Simulation summary

B substituting for Si at the coincidence interface of Pnma NiSi(010) with Ta-terminated WC-type TaN(0001), most stable site, one solute atom per 1.42 nm², matched at 5:19 surface cells, rotated by 7.4°, TaN strained by 3.5% and -3%
functional: r2SCAN meta-GGA
remark: an idealized interface, with no sites tried inside the TaN
shortest B-Si distance from the solute: 2.00 Å
shortest B-Ta distance from the solute: 2.25 Å
shortest B-Ni distance from the solute: 2.27 Å
Bader charge of the B solute: -1.57 e
Voronoi volume of the B solute: 11.4 Å³